Crystal  Functional  Remark  Result
single Rh adatom at an A-type step on Rh(111) with 50% Al in the edge row, at every other site  transition-state theory on PBEsol  the same calculation in r2SCAN+rVV10 missed its lab check on barriers; the added element's arrangement is assumed; the prefactor is assumed, and may be tenfold off  k_ex,down per path (T = 25 °C) 3e+07 s⁻¹; k_ex,down per path (T = 100 °C) 2.8e+08 s⁻¹; k_ex,down per path (T = 250 °C) 3.6e+09 s⁻¹; k_ex,down per path (T = 400 °C) 1.5e+10 s⁻¹
a single Cu adatom at an A step (with a square microfacet), with Ti in every second site of its edge, of Cu(111)  transition-state theory on PBEsol  the same calculation in r2SCAN+rVV10 missed its lab check on barriers; the added element's arrangement is assumed; the prefactor is assumed, and may be tenfold off; only a scale, as the barrier is under 3 kT  k_ex,down per path (T = 400 °C) 1.6e+11 s⁻¹
single Ir adatom at an A-type step on Ir(111) with 50% Ru in the edge row, at every other site  transition-state theory on PBEsol  the same calculation in r2SCAN+rVV10 missed its lab check on barriers; the added element's arrangement is assumed; the prefactor is assumed, and may be tenfold off  k_ex,down per path (T = 25 °C) 6.5e+06 s⁻¹; k_ex,down per path (T = 100 °C) 8.9e+07 s⁻¹; k_ex,down per path (T = 250 °C) 1.8e+09 s⁻¹; k_ex,down per path (T = 400 °C) 9.2e+09 s⁻¹
isolated Ru adatom at the A-type step (square microfacet) of Ru(0001), with every third edge site occupied by Sn  transition-state theory on PBEsol  the same calculation in r2SCAN+rVV10 missed its lab check on barriers; the adatom is metastable, as it's lower once it enters or rearranges the surface; functionals disagree on its spin; the added element's arrangement is assumed; the prefactor is assumed, and may be tenfold off  k_ex,down per path (T = 25 °C) 80000 s⁻¹; k_ex,down per path (T = 100 °C) 2.7e+06 s⁻¹; k_ex,down per path (T = 250 °C) 1.5e+08 s⁻¹; k_ex,down per path (T = 400 °C) 1.4e+09 s⁻¹
isolated Al adatom at an In-alloyed B-type step edge on Al(111) (In in alternate edge sites)  transition-state theory on r²SCAN+rVV10  this method missed its lab check on barriers; the adatom is metastable, as it's lower once it enters or rearranges the surface; the added element's arrangement is assumed; the prefactor is assumed, and may be tenfold off  k_ex,down per path (T = 25 °C) 5.3e+09 s⁻¹; k_ex,down per path (T = 100 °C) 1.9e+10 s⁻¹; k_ex,down per path (T = 250 °C) 7.8e+10 s⁻¹
single nickel adatom at an A-type step, with its square microfacet, on Co(0001)  transition-state theory on r²SCAN+rVV10 with RPBE's prefactor  this method missed its lab check on barriers; the prefactor is assumed, and may be tenfold off; only a scale, as the barrier is under 3 kT  k_ex,down per path (T = 400 °C) 1.4e+11 s⁻¹
a single Ta adatom at a close-packed step of Mo(110)  transition-state theory on r²SCAN+rVV10  this method missed its lab check on barriers; the slab's magnetism may be an artefact; the prefactor is assumed, and may be tenfold off  k_ex,down per path (T = 25 °C) 3.8 s⁻¹; k_ex,down per path (T = 100 °C) 790 s⁻¹; k_ex,down per path (T = 250 °C) 350000 s⁻¹; k_ex,down per path (T = 400 °C) 1e+07 s⁻¹